DFT results

| crystal | symmetry | method | result |
|---|---|---|---|
| Bi2Mn3Ba2O2 | I4/mmm, No. 139 | r2SCAN | mean Bader basin volume (Ba) 25.0 Å³; mean Bader basin volume (Mn) 15.5 Å³; mean Bader basin volume (Bi) 39.4 Å³; mean Bader basin volume (O) 15.0 Å³ |
| Pt3Rh3Hf2 | Pmmm, No. 47 | r2SCAN | mean Bader basin volume (Hf) 11.5 Å³; mean Bader basin volume (Rh) 15.7 Å³; mean Bader basin volume (Pt) 17.9 Å³ |
| Sn3RhV12 | Pmmm, No. 47 | r2SCAN | mean Bader basin volume (V) 12.5 Å³; mean Bader basin volume (Rh) 21.1 Å³; mean Bader basin volume (Sn) 22.2 Å³ |
| Ce2Ni3BeSi4 | P-4m2 | r2SCAN | mean Bader basin volume (Ce) 18.5 Å³; mean Bader basin volume (Ni) 14.4 Å³; mean Bader basin volume (Be) 3.4 Å³; mean Bader basin volume (Si) 16.7 Å³ |
| Rb2Se2S | Cmc21 | r²SCAN+rVV10 | mean Bader basin volume (Rb) 28.8 Å³; mean Bader basin volume (Se) 38.1 Å³; mean Bader basin volume (S) 28.5 Å³ |
| Ga2Ni5Ge | I4/mmm, No. 139 | r2SCAN | mean Bader basin volume (Ni) 11.2 Å³; mean Bader basin volume (Ga) 11.5 Å³; mean Bader basin volume (Ge) 13.1 Å³ |
| TiBa4P4 | P42/nmc, No. 137 | r²SCAN+rVV10 | mean Bader basin volume (Ba) 29.5 Å³; mean Bader basin volume (Ti) 10.8 Å³; mean Bader basin volume (P) 39.2 Å³ |
| PaI4 | C2/c, No. 15 | r²SCAN+rVV10 | mean Bader basin volume (Pa) 22.7 Å³; mean Bader basin volume (I) 50.3 Å³ |
| Ni4PdAlP | P4/mmm | r2SCAN | mean Bader basin volume (Ni) 11.8 Å³; mean Bader basin volume (Pd) 17.7 Å³; mean Bader basin volume (Al) 5.8 Å³; mean Bader basin volume (P) 12.5 Å³ |
| AlAg2F6 | P21/c, No. 14 | r2SCAN | mean Bader basin volume (Ag) 17.3 Å³; mean Bader basin volume (Al) 3.0 Å³; mean Bader basin volume (F) 13.9 Å³ |
| MnWV2 | P4/mmm, No. 123 | r2SCAN | mean Bader basin volume (V) 11.0 Å³; mean Bader basin volume (W) 19.1 Å³; mean Bader basin volume (Mn) 14.7 Å³ |
| PtRh4La2Sb3 | P-4m2, No. 115 | r2SCAN | mean Bader basin volume (La) 21.3 Å³; mean Bader basin volume (Rh) 20.0 Å³; mean Bader basin volume (Pt) 21.8 Å³; mean Bader basin volume (Sb) 21.5 Å³ |
| La2Ag4ZnGa3 | P-4m2 | r2SCAN | mean Bader basin volume (La) 23.6 Å³; mean Bader basin volume (Ag) 22.5 Å³; mean Bader basin volume (Zn) 17.0 Å³; mean Bader basin volume (Ga) 19.0 Å³ |
| SnAl6Ga12 | R-3m, No. 166 | r2SCAN | mean Bader basin volume (Ga) 20.6 Å³; mean Bader basin volume (Al) 13.4 Å³; mean Bader basin volume (Sn) 27.1 Å³ |
| Ga4PtRhY2 | Amm2, No. 38 | r2SCAN | mean Bader basin volume (Y) 15.1 Å³; mean Bader basin volume (Rh) 21.9 Å³; mean Bader basin volume (Pt) 24.5 Å³; mean Bader basin volume (Ga) 17.3 Å³ |
| NiZnTl2F6 | P4/mmm, No. 123 | r²SCAN+U | mean Bader basin volume (Tl) 23.6 Å³; mean Bader basin volume (Zn) 8.6 Å³; mean Bader basin volume (Ni) 8.8 Å³; mean Bader basin volume (F) 12.3 Å³ |
| LiK5Br6 | C2/m, No. 12 | r²SCAN+rVV10 | mean Bader basin volume (K) 21.6 Å³; mean Bader basin volume (Li) 4.7 Å³; mean Bader basin volume (Br) 46.2 Å³ |
| Nb2ScSr3O9 | P-3m1, No. 164 | r2SCAN | mean Bader basin volume (Sr) 16.7 Å³; mean Bader basin volume (Sc) 8.0 Å³; mean Bader basin volume (Nb) 9.1 Å³; mean Bader basin volume (O) 13.6 Å³ |
| C17H12FNO | P-1, No. 2 | r²SCAN+rVV10 | mean Bader basin volume (C) 10.3 Å³; mean Bader basin volume (H) 6.2 Å³; mean Bader basin volume (O) 16.2 Å³; mean Bader basin volume (N) 14.3 Å³; mean Bader basin volume (F) 16.3 Å³ |
| Ca2NiCu3 | P63/mmc | r2SCAN | mean Bader basin volume (Ca) 13.4 Å³; mean Bader basin volume (Ni) 18.4 Å³; mean Bader basin volume (Cu) 18.0 Å³ |
| Hg3TeS2F6 | P-3m1, No. 164 | r²SCAN+rVV10 | mean Bader basin volume (Hg) 27.8 Å³; mean Bader basin volume (Te) 13.0 Å³; mean Bader basin volume (S) 25.7 Å³; mean Bader basin volume (F) 15.8 Å³ |
| PdK2I2Br2 | Pmm2, No. 25 | r²SCAN+rVV10 | mean Bader basin volume (K) 21.8 Å³; mean Bader basin volume (Pd) 24.2 Å³; mean Bader basin volume (I) 47.4 Å³; mean Bader basin volume (Br) 38.7 Å³ |
| AgBaAsS3 | C2/m, No. 12 | r²SCAN+rVV10 | mean Bader basin volume (Ag) 20.8 Å³; mean Bader basin volume (Ba) 26.9 Å³; mean Bader basin volume (As) 20.2 Å³; mean Bader basin volume (S) 27.1 Å³ |
| Am2CoRaS5 | I4/mcm, No. 140 | r2SCAN | mean Bader basin volume (Ra) 28.3 Å³; mean Bader basin volume (Co) 12.4 Å³; mean Bader basin volume (Am) 19.6 Å³; mean Bader basin volume (S) 25.5 Å³ |
| InPdTeO6 | P42nm, No. 102 | r2SCAN | mean Bader basin volume (Pd) 12.5 Å³; mean Bader basin volume (In) 11.2 Å³; mean Bader basin volume (Te) 8.9 Å³; mean Bader basin volume (O) 12.5 Å³ |
| Mo2CrTe6 | C2/m, No. 12 | r²SCAN+rVV10 | mean Bader basin volume (Cr) 12.0 Å³; mean Bader basin volume (Mo) 15.6 Å³; mean Bader basin volume (Te) 31.2 Å³ |
| Y4SiSbSe2 | P2/m, No. 10 | r²SCAN+rVV10 | mean Bader basin volume (Y) 16.2 Å³; mean Bader basin volume (Si) 34.8 Å³; mean Bader basin volume (Sb) 38.9 Å³; mean Bader basin volume (Se) 33.4 Å³ |
| Y5Cu3 | P4/mmm | r2SCAN | mean Bader basin volume (Y) 21.8 Å³; mean Bader basin volume (Cu) 28.2 Å³ |
| Ru2MgY2 | C2/c, No. 15 | r2SCAN | mean Bader basin volume (Y) 16.9 Å³; mean Bader basin volume (Mg) 7.8 Å³; mean Bader basin volume (Ru) 32.4 Å³ |
| TiCoF6 | R-3, No. 148 | r²SCAN+U | mean Bader basin volume (Co) 9.1 Å³; mean Bader basin volume (Ti) 6.5 Å³; mean Bader basin volume (F) 14.6 Å³ |
| Ba3Sr6In | P21/m | r2SCAN | mean Bader basin volume (Ba) 64.3 Å³; mean Bader basin volume (Sr) 47.9 Å³; mean Bader basin volume (In) 68.8 Å³ |
| Cs3NaPu2I9 | C2/m | r²SCAN+U | mean Bader basin volume (Cs) 47.1 Å³; mean Bader basin volume (Na) 9.8 Å³; mean Bader basin volume (Pu) 24.0 Å³; mean Bader basin volume (I) 58.0 Å³ |